Calculated properties

(0 1 0) ZnBeSe2 surface (No. 26), 19.8-Å-thick slab by r2SCAN+D3(BJ) -> computed lowest direct bandgap 2.998 eV
CaCs2H4 (No. 139) by DFT-r2SCAN -> mh* (harmonic average over directions) 1.145 mₑ
(0 1 0) RbCsHOCl surface (No. 8), 8.6-Å-thick slab by DFT-r2SCAN -> electron affinity χ 0.5 eV
(1 1 0) Zn2AuPt3 surface (No. 123), 6.0-Å-thick slab by PET-MAD-S 1.6 (machine-learned potential) -> surface formation energy 1.6 J/m^2
GaIn5Se3S3 (No. 156), Te-for-Se substitution (site 3 of 3), 8.33% Te doping by HSE06+D3 -> a-axis lattice constant 3.914 Å, unit cell dimension c 25.26 Å, mean distance between the dopant and its 3 nearest neighbours 2.773 Å, volumetric strain based on volume per atom 1.040 %
Zn3Mg4O7 (No. 44), N-for-O substitution (site 4 of 7), 14.3% N doping by r2SCAN+D3(BJ)-ATM (remark: doubtful: the moment doesn't fit the electron count, so bands are partly filled on this k-mesh) -> net μ_spin per cell 0.852 μB, maximum local spin moment 0.557 μB
Co2CuTe4 (No. 141), neutral antisite Cu on the Co sublattice, 28-atom supercell, elemental reference states by PET-OMat-S (machine-learned potential) -> E_f 0.7 eV
In7GaP2As6 (Pmm2), neutral As vacancy (site 3 of 4), 32-atom cell by DFT-PBEsol (remark: doubtful) -> net μ_spin per cell 0.481 μB, maximum local spin moment 0.048 μB
YRh2Bi2 (Pmmn) by PET-MAD-S 1.6 (machine-learned potential) -> G_Hill 30.26 GPa, aggregate Young's modulus Y (VRH) 81.80 GPa, Voigt-Reuss-Hill Poisson ratio ν_VRH 0.352, speed of sound (longitudinal, polycrystalline) 3.548 km/s, polycrystalline shear wave velocity 1.697 km/s, θD from elastic constants 201.2 K
TaZr3Hf3N8 (No. 166), neutral antisite Ta on the Hf sublattice, simulation box of 30 atoms by DFT-HSE06 -> density of electronic states g(E) within roughly 0.4 eV on either side of the Fermi level 0.250 states/eV per atom
Sc4Te3Se3 (C2) by DFT-PBEsol -> enthalpy of mixing ΔH_mix from the R-3c end members Sc2Te3 and Sc2Se3 31.33 meV per atom, mh* (harmonic average over directions) 0.202 mₑ
Sn2Ge7Si3 (No. 8), Bi-for-Sn substitution (next to 3 Ge and 1 Si), on 1 of 6 sublattice sites by DFT-r2SCAN -> a-axis lattice constant 15.20 Å, cell parameter along the b axis 4.088 Å, unit cell dimension c 9.718 Å, mean distance between the dopant and its 4 nearest neighbours 2.680 Å, volumetric strain based on volume per atom 1.095 %
TiSn3S2Se6 (P3m1), neutral Ti-on-Sn antisite (site 2 of 3), 36-atom cell by GAM (remark: doubtful) -> net μ_spin per cell 0.138 μB, maximum local spin moment 0.117 μB
(1 0 0) ordered Ge0.25Si0.75 surface (No. 59), slab thickness 9.7 Å, H-passivated by DFT-PBEsol -> ionization potential 4.6 eV
SrNiGe2 (R-3m), (11-20) surface, 8.0 Å film by DFT-PBEsol -> WF 3.6 eV
SrPO3F (No. 14) by GW (G0W0@r2SCAN) -> computed maximum gap around the Fermi energy 8.649 eV, computed energy gap between occupied and unoccupied states 8.649 eV
MgTeMoO6, Ta-for-Mo substitution in a sheet, on 1 of 4 sublattice sites by DFT-HSE06 -> electron affinity χ 7.5 eV
(1 0 0) Ir2Mg2Sr surface (No. 139), 6.5-Å-thick slab by DFT-r2SCAN -> average distance from each atom to its closest neighbor 2.629 Å, slab thickness between the outermost nuclei 4.485 Å, shortest interatomic distance d_min 2.406 Å
(1 0 0) TiSc4N4 surface (No. 87), 7.0-Å-thick slab by WC -> WF 2.2 eV
Al3PtTi2 (No. 194) by PET-OMat-S (machine-learned potential) -> incompressibility 135 GPa
MnLiO2 (No. 70), Zn-for-Li substitution, on 1 of 8 sublattice sites by DFT-HSE06 -> ΔE_sub 2.1 eV
SrAl2Te4 (I422), neutral Te vacancy, 28-atom cell by DFT-r2SCAN -> computed maximum gap around the Fermi energy 1.661 eV, computed energy gap between occupied and unoccupied states 1.661 eV
SrCu2O3 (Cmmm), C substituting for O (6-fold site), 16.7% C by r2SCAN+rVV10 -> density of electronic states g(E) within roughly 0.4 eV on either side of the Fermi level 0.468 states/eV per atom
ZrCuGa (F-43m), (110) surface, 12.5 Å film by DFT-PBEsol -> density of electronic states g(E) within roughly 0.2 eV on either side of the Fermi level 0.466 states/eV per atom
ZrFeRhGa (F-43m) by MACE-MPA-0 (machine-learned potential) (remark: without LO-TO splitting) -> highest optical phonon frequency at Γ 199 cm⁻¹
NiRh7Pd2 (C2) by DFT-r2SCAN -> density of electronic states g(E) within roughly 0.4 eV on either side of the Fermi level 1.390 states/eV per atom, spin polarization near the Fermi level -3.11 %, maximum local spin moment 1.009 μB, enthalpy of mixing ΔH_mix from the Immm end members Rh4Pd and Ni4Pd 15.30 meV per atom
Pt2AuSn4, (0001) film, about 9 Å thick (on the ordered crystal's own axes), with Al for the outermost Sn by DFT-PBEsol -> average distance from each atom to its closest neighbor 2.661 Å, thickness d from the bottommost to the topmost atom 6.553 Å, nearest-neighbor distance between a substituted site and the rest of the film 2.589 Å
ordered ReS0.5Se0.5Te (No. 2), 2D form, 2-layer by DFT-r2SCAN -> computed lowest direct bandgap 1.164 eV
Mo2HfN3 (No. 182) by r2SCAN+SOC -> density of electronic states g(E) within roughly 0.4 eV on either side of the Fermi level 0.403 states/eV per atom
Pd2Ca4N (No. 139), neutral O interstitial, 35-atom supercell, elemental reference states by DFT (LDA) (remark: doubtful: it includes the strain energy of another functional's geometry) -> E_f -4.5 eV
BaPdSn (P213) by DFT-PBEsol -> density of electronic states g(E) within roughly 0.4 eV on either side of the Fermi level 0.375 states/eV per atom
Al3Ga2PtSc3 (No. 189), neutral antisite Sc on the Ga sublattice, 27-atom supercell, elemental reference states by DFT-PBEsol -> E_f 3.6 eV